| crystal | space group | functional | formation energy [eV per atom] | experimental value |
|---|---|---|---|---|
| C8H12Cl2N6O4 | C2/c | r2SCAN+rVV10 | -0.44 | - |
| Ni6Y2La | P6/mmm | r²SCAN | -0.31 | - |
| Fr2PoBr6 | Fm-3m | r2SCAN+rVV10 | -1.31 | - |
| Zn5Co6Zr | Cmmm | r²SCAN | 0.01 | - |
| Rh7Sr3B2 | R-3m | r²SCAN | -0.43 | - |
| BiF3 (bismuth(III) fluoride) | Cmcm | r²SCAN | -2.60 | BiF3 (phase not stated): formation enthalpy = -909.2 kJ/mol (298.15 K) |
| RbKRuO4 | P21/m | r²SCAN | -1.45 | - |
| OsFeRbP2 | I-4m2 | r²SCAN | -0.48 | - |
| PuAgF6 | R-3 | r2SCAN+U | -2.84 | - |
| Li2Mn3RhO8 | C2/m | r2SCAN+U | -1.90 | - |
| KMnBr2F | P4/mmm | r2SCAN+U+rVV10 | -2.04 | - |
| RhCaP | P213 | r²SCAN | -1.16 | - |